Computed values

Task: estimate the PBEsol on r2SCAN geometries result for Y migration by the vacancy mechanism in Re (P63/mmc) (on Re's site, paired with a vacancy of Re) (remark: the same calculation in r2SCAN missed its lab check on differences between solutes; may not be converged with the cell's size).
Answer: activation energy of diffusion with equilibrium vacancies 4.32 eV and activation energy of diffusion at a fixed vacancy concentration 0.82 eV

Q: What does ωB97M-V//r2SCAN+rVV10 give for MoF6 adsorbate on a bare m-HfO2(001) slab (not dissociated, surface concentration 0.95E14 cm-2) (remark: not checked against measurements; partly dissociated, with a bond stretched by over 18%; the surface is metastable, as it has a lower form; at best metastable, as a reacted form is lower in r2SCAN+rVV10; a bond of the surface opens)?
A: The adsorption energy (negative if bound) is -3.19 eV.

Q: What does r2SCAN+rVV10 give for one Ar atom in amorphous TiSi2O6 (at one cell's lowest site, centred 2.72 Å from the nearest atom of the undisturbed glass, closest contact Ar to O 2.95 Å, at rest) (remark: a learned potential made the glass; bonds of the glass change; counted from a lower form of the glass)?
A: The Bader charge of Ar is 0.00 e, the largest displacement of an atom of the glass is 0.76 Å and the strain energy of the glass is 0.06 eV.

Task: estimate the transition-state theory on RPBE//r2SCAN+rVV10 result for the reaction GaCl3(g) + H* → GaCl2* + HCl(g) (exchange with a surface group; the two bonds swap partners) at a surface Sn atom next to Ge on H-terminated Ge(001)-(2×1) (surface cell area 2.56 nm²) (remark: not checked against measurements).
Answer: log10 of the rate of crossing the barrier in s⁻¹ (from the gas at 1 Torr, per free site, 300 °C) -5.0, log10 of the rate of crossing the barrier in s⁻¹ (from the gas at 1 Torr, per free site, 400 °C) -3.9 and log10 of the rate of crossing the barrier in s⁻¹ (from the gas at 1 Torr, per free site, 500 °C) -3.1

Q: What does PBEsol on HSE06 geometries give for Li_Ga–As_N in wurtzite GaN (P63mc, #186) (charge -1, spin 1/2, about C3v symmetry, nucleus: Ga with 4 N at 1.89 to 1.97 Å, 3.57 Å from the atom with the most spin, mean of 6 alike) (remark: the isotropic part lacks core polarization)?
A: The isotropic ⁶⁹Ga hyperfine coupling a is -14.6 MHz and the axial ⁶⁹Ga hyperfine coupling b (A∥ = a + 2b) is 0.31 MHz.

Task: estimate the r²SCAN result for the 11 O atoms (those within 4 Å of the defect) at an O vacancy (charge +2; the missing O was bonded to 3 In and 2 Zn; nearest metals In at 2.3 Å, Zn at 2.5 Å, In at 2.5 Å, Zn at 2.5 Å and In at 2.6 Å) in amorphous phase of In-Ga-Zn-O with 4:1:1 cation stoichiometry (remark: not checked against measurements; a learned potential made the glass; includes a lasting rearrangement of the glass; without the cell's charged background, about 0.2 eV higher per unit of positive charge).
Answer: mean initial-state O 1s binding-energy shift (relative to the same atoms without the defect) 0.22 eV

Q: What does r2SCAN+rVV10 give for a ferroelectric o-phase (Pca21) ZrO2 (001) layer between two grounded Ti-terminated TiN (111) contacts (8 cation planes thick, rock-salt TiN strained to fit the film, abrupt single-domain model, polarization counted from cubic fluorite, with 1/2 H added for each outermost cation at its top interface, polarized toward the top interface, at the interface that the polarization points toward) (remark: not checked against measurements; the film reconstructed here)?
A: The areal density of contacts from the film's H to the electrode's Ti is 10.0 per nm², the shortest length of contacts from the film's H to the electrode's Ti is 1.91 Å, the mean length of contacts from the film's H to the electrode's Ti is 2.02 Å, the areal density of contacts from the film's O to the electrode's Ti is 22.5 per nm², the shortest length of contacts from the film's O to the electrode's Ti is 2.06 Å and the mean length of contacts from the film's O to the electrode's Ti is 2.16 Å.

Task: estimate the HSE result for F_i–Zn_Si in c-Si (M_tot = 2 μ_B at q = +1, M_tot = 1 μ_B at q = 0) (remark: the spin is unsure; such barriers missed their lab check, and real ones can be far lower).
Answer: classical capture barrier from the configuration-coordinate curves (hole capture at charge 0) 0.02 eV

Q: What does r2SCAN with a full core hole give for an O atom (neighbours Ga at 1.84 Å (which has 4 O), In at 2.13 Å (5 O), In at 2.15 Å (5 O); 2.36 Å from the defect) at an O vacancy (charge 0; the missing O was bonded to 1 In, 1 Ga and 2 Zn; nearest metals Zn at 1.6 Å, Zn at 1.6 Å, In at 2.0 Å, Ga at 2.3 Å and Zn at 3.3 Å) in amorphous phase of In-Ga-Zn-O with 2:1:3 cation stoichiometry (remark: such values missed their lab check; a learned potential made the glass)?
A: The shift of the onset of the O K-edge absorption (relative to the same atom without the defect) is -0.29 eV and the shift of the centroid of the O K-edge absorption (relative to the same atom without the defect) is -0.27 eV.

Q: What does LAK on r2SCAN geometries give for an O atom (bonded to 1 In and 2 Ga; 2.96 Å from the defect) at interstitial H (charge +1; as a hydroxyl; nearest metals In at 2.4 Å, Ga at 2.4 Å, Ga at 2.5 Å, In at 2.6 Å and In at 3.8 Å) in amorphous In-Ga oxide (In:Ga = 1:1) (remark: such values missed their lab check; a learned potential made the glass)?
A: The quadrupole coupling C_Q of ¹⁷O is 5.35 MHz.

Q: What does r2SCAN+rVV10 give for SiF4 adsorbed on bare hexagonal La2O3(0001) (coverage 0.83 per nm², intact) (remark: not checked against measurements)?
A: The adsorption energy (negative if bound) is -1.97 eV.

Task: estimate the transition-state theory on r2SCAN+rVV10 with PBEsol's prefactor result for an individual Nb atom on the (110) surface of Rh (remark: this method missed its lab check on barriers; the adatom is metastable, as it's lower once it enters or rearranges the surface; the slab's magnetism may be an artefact).
Answer: rate per path of hopping in the easiest direction (25 °C) 8.1e+07 s⁻¹, rate per path of hopping in the easiest direction (100 °C) 6e+08 s⁻¹, rate per path of hopping in the easiest direction (250 °C) 5.9e+09 s⁻¹ and rate per path of hopping in the easiest direction (400 °C) 2.1e+10 s⁻¹

Task: estimate the rev-vdW-DF2//r2SCAN+rVV10 result for the removal of one surface atom as CS2(g) on initially bare 4H-SiC(11-20) slab + 7.5 S nm⁻² (surface unit cell of 1.07 nm²) (remark: not checked against measurements; an upper bound).
Answer: removal energy (at the easiest site found, with any ligands taken from the surface) 4.25 eV

Task: estimate the r²SCAN result for osmium diffusion by exchange with a vacancy in tetragonal Ru2Al3 (I4/mmm, #139) (Ru-site substitutional–vacancy pair, vacancy also on the Ru site) (remark: this method missed its lab check; an upper bound).
Answer: activation energy of diffusion at a fixed vacancy concentration 3.30 eV

Q: What does HSE give for Ga_Si–As_Si in α-quartz SiO2 (charge +1, spin 1/2, about C1 symmetry, nucleus: O with 2 Si at 1.59 to 1.64 Å, 2.54 Å from the atom with the most spin) (remark: HSE06, which gave the structure, may spread the hole too far)?
A: The principal ¹⁷O hyperfine value (smallest in size) is 7.88 MHz, the principal ¹⁷O hyperfine value (middle in size) is 8.11 MHz, the principal ¹⁷O hyperfine value (largest in size) is -24.2 MHz and the core-polarization part of the isotropic ¹⁷O hyperfine coupling is 8.74 MHz.

Task: estimate the r²SCAN result for Ir (fcc) sigma-7 (321)[-111] symmetric tilt grain boundary with Zn solute (solute swapped for an Ir atom 3.5 Å from the plane of the boundary, one per 0.83 nm² of boundary area) (remark: this method missed its lab check).
Answer: segregation energy from a substitutional site in bulk Ir (negative if bound) -0.14 eV

Task: estimate the LAK on r2SCAN geometries result for an In atom (bonded to 6 O at 2.03 to 2.48 Å) in a-In-Zn-O (cation ratio In:Zn = 5:1) (non-defective cell, melt-quench realization 5) (remark: such values missed their lab check, which had only other elements; a learned potential made the glass).
Answer: quadrupole coupling C_Q of ¹¹⁵In -330 MHz

Task: estimate the rev-vdW-DF2 result for an ordered monolayer of the phosphonic acid C4H11O3P (R-PO(OH)2 → RPO3H* + ½ H2, R = butyl) on bare Pd(111) (remark: this kind of calculation missed its lab check; r2SCAN+rVV10's magnetism here may be an artefact).
Answer: packing density with the lowest energy per molecule (out of 3.81, 4.36 and 5.09) 3.81 molecules/nm²

Task: estimate the RPBE//rev-vdW-DF2 result for the reaction Co(EtCp)2* → Co(EtCp)* + (EtCp)* on Si-terminated CoSi2(111) precovered with 2.7 N(CH3)2 per nm² (1.49 nm² surface supercell) (remark: the clean surface's value is doubtful).
Answer: energy of the transition state less that on the clean surface, both relative to the gas 1.87 eV

Q: What does GGA-PBEsol give for Al on the Ta site at the (10-12) twin boundary in WC-type TaN (area per solute atom of 0.69 nm²) (remark: not checked against measurements)?
A: The Rice-Wang change in the work of separation per solute atom (negative if embrittling) (solute left where the cleavage finds it) is -0.57 eV.

Q: What does harmonic transition-state theory on rev-vdW-DF2 give for the reaction Ru(CH2CHCHCH2)(PhEt)* → Ru(cyclo[C(CHCH3)CHCHCHCHCH])(CH2CHCHCH2)* + H* on Ru(0001) precovered with 7.5 O per nm² (1.59 nm² cell, PhEt: ethylbenzene) (remark: this method missed its lab check on clean surfaces' barriers; an adsorbate's ring lies on the surface, and has nearly left its metal; an adsorbed state may be short-lived; may be too fast, as any rise to the separated fragments isn't counted)?
A: The log10 of the forward rate constant in s⁻¹ (200 °C) is 10.2, the log10 of the forward rate constant in s⁻¹ (300 °C) is 10.6 and the log10 of the forward rate constant in s⁻¹ (400 °C) is 11.0.

Task: estimate the r²SCAN result for tetragonal P42/nmc Hf0.5Zr0.5O2 with Zn substituting 3.12% of the cation sites and charge-compensating vacancies on 1.56% of the O sites (0% biaxial strain relative to the polar phase's (001) plane, lowest-energy orientation for this phase, one Zr16Hf15ZnO63 SQS cell) (remark: the same calculation in r2SCAN+rVV10 missed its lab check; the tetragonal cell has distorted in this method).
Answer: energy relative to the polar Pca21 film 39.3 meV per formula unit

Q: What does LDA on r2SCAN+rVV10 geometries give for an isolated slab with 5 metal-atom layers built from bulk antipolar Pbca Hf0.5Zr0.5O2 in the (001) orientation (10.0 x 5.2 x 5.1 Å reference cell for hkl, interleaved Hf and Zr planes, uncovered surfaces) (remark: not checked against measurements; it may have no barrier to the lower form; only metastable)?
A: The surface energy (mean of both faces) is 2.02 J/m2, the energy relative to the bulk monoclinic (P21/c) phase is 689.8 meV per cation and the magnitude of the difference between its faces' vacuum levels is 0.00 eV.

Task: estimate the HSE result for polar orthorhombic (Pca21) HfO2 with Ca on 6.25% of the cation sites and Ta on 12.5% of the cation sites (stress-free, one quasi-random Hf26Ta4Ca2O64 cell, single domain, axis 1 the long one and 3 along the polarization as counted from fluorite) (remark: not checked against measurements).
Answer: piezoelectric constant d33 -1.3 pm/V, piezoelectric constant d31 -5.8 pm/V, piezoelectric constant d32 -1.4 pm/V, piezoelectric constant d15 -3.3 pm/V, piezoelectric constant d24 8.8 pm/V and piezoelectric constant d33,f of a clamped film (along c) -3.19 pm/V

Task: estimate the PBEsol on HSE06 geometries result for H_i–Al_Si in tetragonal ZrSiO4 (I41/amd, #141) (charge +1, spin 1/2, about C1 symmetry, nucleus: Zr with 8 O at 2.06 to 2.32 Å, 2.23 Å from the atom with the most spin) (remark: the isotropic part is numerically unsure by about 3 MHz; the isotropic part lacks core polarization).
Answer: isotropic ⁹¹Zr hyperfine coupling a 5.26 MHz

Task: estimate the HSE06 on r2SCAN geometries result for Ni replacing Ga at the As-core Frank partial of vacancy type in cubic GaAs (F-43m, #216) (Burgers vector b = 1/3⟨111⟩, dislocation line ∥ ⟨110⟩, stacking fault plane (111), most stable core found, defect spacing along the line 16.0 Å) (remark: the same calculation in r2SCAN missed its lab check in Si; includes the potential of a charged line, which depends on the cell).
Answer: binding energy to the dislocation (positive if they attract, Fermi level 0.26 eV above the valence band) 0.96 eV and binding energy to the dislocation (positive if they attract, Fermi level 1.22 eV above the valence band) 0.76 eV

Q: What does PBE0-D3(BJ)//ωB97X-D3(BJ) give for the bimolecular gas-phase exchange HfH2Cl2 + BH3 → HfH3Cl + BH2Cl (remark: not checked against measurements)?
A: The reaction enthalpy at 298 K is 116.8 kJ/mol.

Task: estimate the PBEsol on r2SCAN+rVV10 geometries result for a free-standing (111) film of 5 cation layers cut from cubic (Fm-3m) ZrO2 (with 1 HF taken up on each face per 45 Å² cell) (remark: not checked against measurements; the film left that phase as it relaxed, and what it became depends on the search; the bare film was held to its symmetry).
Answer: energy change from the bare film (per HF taken up, negative if favorable) -2.377 eV

Q: What does RPBE on r2SCAN geometries give for Be impurity in cubic RuSi (Pm-3m, #221) (Δμi ≤ 0 and vacancy E_f ≥ 0 as the only bounds on the rich limits, no limits from other compounds) (remark: not checked against measurements)?
A: The equilibrium activation energy of diffusion as an interstitial, from its most stable site (Ru-rich) is 5.30 eV and the equilibrium activation energy of diffusion as an interstitial, from its most stable site (Si-rich) is 4.83 eV.

Task: estimate the r2SCAN ΔSCF result for an O atom (neighbours Ga at 1.84 Å (which has 4 O), Zn at 1.97 Å (4 O), In at 2.08 Å (3 O); 2.93 Å from the defect) at an O vacancy with one H 3.5 Å away (charge -1; as H on metal; the missing O was bonded to 1 In and 3 Zn; the metals nearest to the vacant site are In at 1.6 Å, In at 1.8 Å, Zn at 2.0 Å, Zn at 3.6 Å and In at 3.9 Å) in amorphous InGaZnO4 (cooled at 270 K/ps) (remark: not checked against measurements; a learned potential made the glass; metals trap two of the electrons, and in HSE06 such forms are almost never as stable as charge +1; includes a lasting rearrangement of the glass; without the cell's charged background, about 0.2 eV higher per unit of positive charge).
Answer: core-level O 1s binding-energy shift (relative to its element's mean in the defect-free film) 0.64 eV

Q: What does harmonic transition-state theory on optB88-vdW//rev-vdW-DF2 give for SiHCl3* dissociation to SiCl3* + H* on the (112) face of Si-terminated tetragonal WSi2 carrying 9.6 CO per nm² (1.24 nm² surface supercell) (remark: the same calculation in rev-vdW-DF2 missed its lab check on clean surfaces' barriers; the surface itself rearranges; the layer rearranges into a lower form than its reference; the layer has a lower arrangement that the search missed; the barrier may be far too high, as the path may not begin at the reactant's lowest pose; the saddle has no imaginary mode on a rigid slab; a structure isn't fully relaxed; counts from the reactant's rearranged layer; the top may be too high, as its layer is in a higher form than the reactant's; the search may have missed a lower arrangement of the layer; may include a further rebuilding of the surface; the layer is metastable; the saddle is mainly another motion than the bond's breaking; may be too fast, as any rise to the separated fragments isn't counted)?
A: The log10 of the forward rate constant in s⁻¹ (200 °C) is -5.6, the log10 of the forward rate constant in s⁻¹ (300 °C) is -2.5 and the log10 of the forward rate constant in s⁻¹ (400 °C) is -0.3.

Task: estimate the HSE06 + one-dimensional multiphonon theory result for Va_In–Mo_In in c-In2O3 (on In bonded to 6 O at 2.19 Å on average and In bonded to 6 O at 2.19 Å on average, magnetization 1 μB per cell at charge +3 and 0 μB per cell at charge +2) (remark: one charge is never the lowest (negative U); a lower electronic state was found; other routes probably dominate; such values missed their lab check badly, and real capture can be far faster).
Answer: direct multiphonon capture cross-section at 300 K (electron capture at charge +3) 2.4e-15 cm², direct multiphonon capture cross-section at 150 K (electron capture at charge +3) 5e-15 cm², direct multiphonon capture cross-section at 450 K (electron capture at charge +3) 1.5e-15 cm², direct multiphonon capture coefficient at 300 K (electron capture at charge +3) 5.9e-08 cm³/s and activation energy of the capture cross-section near 300 K (electron capture at charge +3) -0.03 eV